Mg2PbSiAs4 [I-4] | DFT-PBEsol | enthalpy of formation -0.19 eV/atom
Sc2CuAgSe4 [Cm] | DFT (r2SCAN) | enthalpy of formation -1.26 eV/atom
TlCuHfSe3 [Cmcm] | optB88-vdW | enthalpy of formation -0.92 eV/atom
tetragonal Y₂Zr₂Ag [I4/mmm, no. 139] | SevenNet-0 (machine-learned potential) (remark: doubtful: it relaxed to a cell whose proportions differ from the given one's by over 8%) | enthalpy of formation -0.06 eV/atom
hexagonal RuAl₅ [P6̄2m, no. 189] | hybrid DFT (HSE06) | enthalpy of formation -0.37 eV/atom
RuCo3 [R-3m] | optB86b-vdW (remark: doubtful: it includes the strain energy of another functional's geometry) | enthalpy of formation 0.17 eV/atom
rhombohedral ordered Cs₀.₅K₀.₅H [R3m, no. 160] | vdW-DF3-opt2 | enthalpy of formation -0.26 eV/atom
monoclinic CaMgLaWO₆ [Cm, no. 8] | r²SCAN+D3(BJ) | enthalpy of formation -2.84 eV/atom